Calculated properties

LaCuGe [P-6m2], under biaxial strain of +1.5% in the (0001) plane
functional: DFT (r2SCAN)
cell volume per atom: 22.5 A^3/atom

Sr2HfPtO6 [Fm-3m], P = 5 GPa
functional: WC
cell volume per atom: 12.6 A^3/atom

K2TaAlO6 [Fm-3m]
functional: hybrid DFT (HSE06)
cell volume per atom: 11.9 A^3/atom

Nb4Ta3Mo2 [P-3m1], P = 8 GPa
functional: DFT (PBEsol)
cell volume per atom: 16.4 A^3/atom

Co4CuAl5 [P4/mmm]
functional: DFT (r2SCAN)
cell volume per atom: 11.6 A^3/atom

BeAg2SiS4 [C2], I-4 ordering
functional: DFT (PBEsol)
cell volume per atom: 18.6 A^3/atom

ScInSeTe2 [R-3m], R-3m chemical order, 0% hetero-pairs
functional: rev-vdW-DF2
cell volume per atom: 28.3 A^3/atom

Mg4ZrAg5 [P4/mmm]
functional: DFT (LDA)
cell volume per atom: 17.2 A^3/atom